We ran HSE06@PBE on antimony sulfide iodide (P21/m) (ε_[100] = -0.5%, uniaxial) and found that its calculated smallest direct gap is 2.093 eV. Experimentally, unstrained SbSI (phase not stated) has a smallest direct gap of 2.03 eV (thermoabsorption). When HfCrCuSe4 (P2/m) is calculated with DFT (PBE), the largest spin moment on one atom is 2.661 μB. When spinel tin(IV) nitride (Fd-3m) is calculated with GLLB-SC, the calculated smallest direct gap is 1.419 eV. Measurements on it find a band gap of 1.55 eV (γ, spinel). When NaCl-type lanthanum phosphide is calculated with DFT (PBEsol) (remark: without LO-TO splitting), the highest zone-center phonon is 169 cm-1.